aqueous [Co(C2H4NO2)(H2O)4]²⁺, octahedral, singlet, ligand bound by 1 amine N and 1 carboxyl O; ligand, in any protonation state: glycinate; B3LYP-D4/C-PCM with no outer waters; bond distance between the cobalt centre and the carboxyl O donor atom 1.858 Å; Co–N coordination bond length for the ligand's amine group 1.916 Å; min. Co–water bond length 1.925 Å; longest Co–OH2 bond length 1.965 Å
aqueous [Co(C6H4NO2)(H2O)4]⁺ ion, octahedral, quartet, ligand bound by 1 carboxyl O and 1 ring N; ligand, in any protonation state: picolinate; B3LYP-D4/C-PCM with no outer waters; bond distance between the cobalt centre and the carboxyl O donor atom 2.068 Å; cobalt–ring nitrogen bond length 2.101 Å; min. Co–water bond length 2.134 Å; longest Co–OH2 bond length 2.153 Å